Crystal	Space group	Case	Method	Remark	Result
BaBiSbO₆	P3̄1c, No. 163	N substituting for O	DD-RSH-CAM	-	ε(+1/−1) − Ev 3.41 eV; Ec − ε(+1/−1) 1.53 eV
Ta-Co-Rh-Pd compound TaCoRhPd	Pmmm, No. 47	-	r2SCAN + spin-orbit coupling	-	orbital moment of Ta for c-axis magnetisation 0.002 Bohr magnetons
Ca-Au-In compound CaAuIn₄	Pmma, No. 51	-	r²SCAN	-	Au-site Vzz 21.1 ×10²¹ V/m²; asymmetry parameter η of the Au EFG tensor 0.69
Ag2PdF6	P42/mnm	holes	r2SCAN + spin-orbit coupling	The undoped crystal's own electrons and holes change the coefficient by 10 μV/K or more up to 10¹⁸ per cm³ at 600 K and up to 10²⁰ at 900 K, and the second set's often at heavier doping and lower temperature too. Those values, of which some even have their sign reversed, hang on the gap, and on giving electrons and holes the same relaxation time. r2SCAN usually makes a gap too narrow; The holes are so heavy that they may hop rather than move in bands, which the calculation assumes	thermopower S with 1e+19 carriers/cm³ at 900 K 44 uV/K
strontium zinc nitride Sr₂ZnN₂	I4/mmm, No. 139	Mn substituting for Zn, in the growth that favours it most	r2SCAN with HSE06 band edges	-	E_form at the VBM (q = +1) 0.29 eV; E_form at the VBM (q = 0) 0.93 eV
calcium gold germanide CaAu₂Ge₂	I4/mmm, No. 139	-	r²SCAN	-	Au-site Vzz -25.8 ×10²¹ V/m²; asymmetry parameter η of the Au EFG tensor 0.00
rutile hafnia	-	native Hf interstitial	r2SCAN with HSE06 band edges	further charges may be stable	ε(−1/−4) − Ev 5.18 eV; Ec − ε(−1/−4) 0.46 eV
TmAuGe	P63mc	197Au Mössbauer spectrum	r²SCAN	-	nuclear quadrupole splitting of Au 1.28 mm/s; Au-site Vzz 12.1 ×10²¹ V/m²; asymmetry parameter η of the Au EFG tensor 0.00
Ba-Ca-Zn compound Ba₂CaZn₂	P4/mbm, No. 127	-	r²SCAN	-	unscreened plasma frequency 2.33 eV; r.m.s. Fermi speed 3.30 ×10⁵ m/s; λ × ρ0 32.6 ×10⁻¹⁶ Ω m²; min. plasma freq. 2.24 eV; highest plasma frequency ωp in any direction 2.49 eV; ρλ product along the best axis 29.8 ×10⁻¹⁶ Ω m²
Hf-Pd-Pt compound HfPd₂Pt	I4/mmm, No. 139	-	r²SCAN	-	Hf-site Vzz -2.50 ×10²¹ V/m²; absolute value of eQV_zz/h at the hafnium nucleus 204 MHz; highest-frequency Hf NQR line 43.6 MHz
a-Ge₄₃Si₂₄Se₃₃ (at.%)	-	-	r2SCAN with HSE06's shift	a learned potential made the glass; this method missed its lab check	index of refraction at 1550 nm 3.565
Ta-Cu-Au compound TaCuAu	P6̄m2, No. 187	197Au nuclear gamma resonance (NGR) spectrum	r²SCAN	-	nuclear quadrupole splitting of Au 1.48 mm/s; Au-site Vzz 13.9 ×10²¹ V/m²; asymmetry parameter η of the Au EFG tensor 0.00